First-principles data

Calculations on the (10-11) surface of Ir3Co2 (R-3m) (9.2 Å film) with DFT (LDA) yield a net magnetization of 0.64 μ_B/atom.